Task: estimate the r²SCAN result for Mg5Tl2 (Ibam).
Answer: density of states at the Fermi level 0.34 per eV per atom